hexagonal TlRh3Te2 (space group P6/mmm, #191)
functional: DFT-r2SCAN
remark: the magnetic order is undecided
largest atomic moment: 0.18 μB
magnetisation: 0.06 T
size of the spin polarisation at Fermi level: 12 %
lead of parallel spins over the best other order: 2 meV per magnetic atom

orthorhombic ScFe4Si2 (space group Pnnm, #58)
functional: DFT-r2SCAN
largest atomic moment: 2.43 μB
magnetisation: 0.00 T
size of the spin polarisation at Fermi level: 0.0 %
lead of parallel spins over the best other order: -7 meV per magnetic atom

orthorhombic ThCoB4 (space group Cmmm, #65)
functional: DFT-r2SCAN
largest atomic moment: 1.40 μB
magnetisation: 0.00 T
size of the spin polarisation at Fermi level: 0.0 %
lead of parallel spins over the best other order: -45 meV per magnetic atom

LiCrF4 (space group Cmmm)
functional: DFT-HSE06
largest atomic moment: 2.40 μB
magnetisation: 0.53 T
lead of parallel spins over the best other order: 0.0 meV per magnetic atom

tetragonal La2CuFeO6 (space group I4/m, #87)
functional: r²SCAN+U
largest atomic moment: 3.74 μB
magnetisation: 0.30 T
lead of parallel spins over the best other order: 119 meV per magnetic atom

trigonal NaPr2Br6 (space group P-3, #147)
functional: r²SCAN+rVV10
remark: 4f moments left out
largest atomic moment: 0.08 μB
magnetisation: 0.02 T
size of the spin polarisation at Fermi level: 0.0 %

La3Ga (space group Cmcm)
functional: DFT-r2SCAN
largest atomic moment: 0.23 μB
magnetisation: 0.00 T
size of the spin polarisation at Fermi level: 0.0 %
lead of parallel spins over the best other order: -5 meV per magnetic atom

rhombohedral CsPd3PbSe2 (space group R-3m, #166)
functional: DFT-r2SCAN
remark: the magnetic order is undecided
largest atomic moment: 0.22 μB
magnetisation: 0.05 T
size of the spin polarisation at Fermi level: 11 %
lead of parallel spins over the best other order: 0.0 meV per magnetic atom

cubic Fe7GaN8 (space group F-43m, #216)
functional: DFT-r2SCAN
largest atomic moment: 3.26 μB
magnetisation: 0.00 T
lead of parallel spins over the best other order: -459 meV per magnetic atom

hexagonal Th3Pa2Sb4 (space group P63/mcm, #193)
functional: r²SCAN+rVV10
remark: the magnetic order is undecided
largest atomic moment: 0.68 μB
magnetisation: 0.00 T
size of the spin polarisation at Fermi level: 0.0 %
lead of parallel spins over the best other order: -2 meV per magnetic atom

orthorhombic CaOsO3 (space group Cmcm, #63)
functional: DFT-r2SCAN
largest atomic moment: 0.85 μB
magnetisation: 0.00 T
lead of parallel spins over the best other order: -135 meV per magnetic atom

tetragonal LiFe2P2 (space group I4/mmm, #139)
functional: DFT-r2SCAN
largest atomic moment: 0.86 μB
magnetisation: 0.31 T
size of the spin polarisation at Fermi level: 6 %
lead of parallel spins over the best other order: 5 meV per magnetic atom

tetragonal Sc2TcAg2 (space group P4/mmm, #123)
functional: DFT-r2SCAN
remark: the magnetic order is undecided
largest atomic moment: 0.63 μB
magnetisation: 0.00 T
size of the spin polarisation at Fermi level: 0.0 %
lead of parallel spins over the best other order: -1 meV per magnetic atom

ScNb4GaB2 (space group I4/mcm)
functional: DFT-r2SCAN
remark: the magnetic order is undecided
largest atomic moment: 0.22 μB
magnetisation: 0.12 T
size of the spin polarisation at Fermi level: 6 %
lead of parallel spins over the best other order: 0.0 meV per magnetic atom

B2 CoBe
functional: DFT-r2SCAN
largest atomic moment: 0.51 μB
magnetisation: 0.31 T
size of the spin polarisation at Fermi level: 64 %

hexagonal La3Cu2Si4 (space group P-62m, #189)
functional: r²SCAN+rVV10
largest atomic moment: 0.09 μB
magnetisation: 0.06 T
size of the spin polarisation at Fermi level: 47 %
lead of parallel spins over the best other order: 20 meV per magnetic atom

KPdBr4F (space group P4/mcc)
functional: r²SCAN+rVV10
largest atomic moment: 0.09 μB
magnetisation: 0.03 T
size of the spin polarisation at Fermi level: 73 %
lead of parallel spins over the best other order: 3 meV per magnetic atom

rhombohedral CaNiO2 (space group R-3m, #166)
functional: r²SCAN+U
largest atomic moment: 1.70 μB
magnetisation: 0.00 T
lead of parallel spins over the best other order: -1.1 meV per magnetic atom

rhombohedral HgMnCl4 (space group R-3m, #166)
functional: r²SCAN+U+rVV10
remark: the magnetic order is undecided
largest atomic moment: 4.53 μB
magnetisation: 0.40 T
lead of parallel spins over the best other order: 0.0 meV per magnetic atom

perovskite HoMnO3
functional: DFT-r2SCAN
remark: 4f moments left out
largest atomic moment: 3.23 μB
magnetisation: 0.00 T
lead of parallel spins over the best other order: -6 meV per magnetic atom

hexagonal ScCo3B2 (space group P6/mmm, #191)
functional: DFT-r2SCAN
largest atomic moment: 0.54 μB
magnetisation: 0.05 T
size of the spin polarisation at Fermi level: 3 %

tetragonal Ti2PtH2 (space group I4/mmm, #139)
functional: DFT-r2SCAN
remark: the magnetic order is undecided
largest atomic moment: 0.27 μB
magnetisation: 0.21 T
size of the spin polarisation at Fermi level: 24 %
lead of parallel spins over the best other order: 1 meV per magnetic atom

rhombohedral CrO(OH) (space group R3m, #160)
functional: HSE06+D3
largest atomic moment: 2.43 μB
magnetisation: 0.00 T
lead of parallel spins over the best other order: -11 meV per magnetic atom

tetragonal BaCrH4 (space group P4/mmm, #123)
functional: DFT-r2SCAN
largest atomic moment: 2.42 μB
magnetisation: 0.56 T
size of the spin polarisation at Fermi level: 20 %
lead of parallel spins over the best other order: 20 meV per magnetic atom

cubic LiZr2Pb (space group F-43m, #216)
functional: DFT-r2SCAN
largest atomic moment: 1.31 μB
magnetisation: 0.46 T
size of the spin polarisation at Fermi level: 28 %
lead of parallel spins over the best other order: 62.9 meV per magnetic atom

BaLaBi (space group I4/mmm)
functional: r²SCAN+rVV10
remark: the magnetic order is undecided
largest atomic moment: 0.42 μB
magnetisation: 0.08 T
size of the spin polarisation at Fermi level: 45 %
lead of parallel spins over the best other order: 2 meV per magnetic atom

ZrMnSi (space group Pnma)
functional: DFT-PBE
largest atomic moment: 2.31 μB
magnetisation: 0.00 T
size of the spin polarisation at Fermi level: 0.0 %
lead of parallel spins over the best other order: -23 meV per magnetic atom

hexagonal Sc2ZrN (space group P63/mmc, #194)
functional: DFT-r2SCAN
remark: the magnetic order is undecided
largest atomic moment: 0.08 μB
magnetisation: 0.09 T
size of the spin polarisation at Fermi level: 29 %
lead of parallel spins over the best other order: 2.5 meV per magnetic atom

monoclinic Ba2TcO4(CN) (space group Cm, #8)
functional: r²SCAN+rVV10
largest atomic moment: 0.80 μB
magnetisation: 0.00 T
lead of parallel spins over the best other order: -150 meV per magnetic atom

cubic BaPaP2 (space group Fd-3m, #227)
functional: DFT-r2SCAN
remark: the magnetic order is undecided
largest atomic moment: 0.54 μB
magnetisation: 0.07 T
size of the spin polarisation at Fermi level: 67 %
lead of parallel spins over the best other order: 3 meV per magnetic atom

tetragonal Ba2YCu3O6
functional: r²SCAN+rVV10
largest atomic moment: 0.50 μB
magnetisation: 0.00 T
lead of parallel spins over the best other order: -63 meV per magnetic atom
observed: ordered moment = 0.64 μB (for Cu, low temperature, neutron diffraction)

trigonal YSc2I4Br2 (space group P-3m1, #164)
functional: r²SCAN+rVV10
remark: the magnetic order is undecided
largest atomic moment: 0.30 μB
magnetisation: 0.04 T
size of the spin polarisation at Fermi level: 18 %
lead of parallel spins over the best other order: 0.0 meV per magnetic atom